* Cu2PtNiSr4P4 in Imm2, orthorhombic: GAM Sr2NiCuP2–Sr2PtCuP2 mixing energy (P-6m2 endmembers as reference) -2.565 meV per atom